Simulation summary

low-density non-crystalline InGaZnO<sub>4</sub> (mass density 5.24 g/cm³), Zn atom (bonded to 4 O; 3.52 Å from the defect) at interstitial H (charge -1; as H on metal; nearest metals In at 1.8 Å, In at 2.9 Å, Zn at 3.3 Å, In at 3.4 Å and Zn at 3.5 Å) by DFT (r2SCAN) (remark: not checked against measurements; a learned potential made the glass; usually not the lowest form at this charge; without the cell's charged background, about 0.2 eV higher per unit of positive charge; with the core hole its sign may differ) → Zn 1s binding energy shift without final-state effects, relative to the Zn average in the defect-free film -0.15 eV, Zn 1s binding energy shift in the initial-state approximation, relative to the same atom without the defect -0.07 eV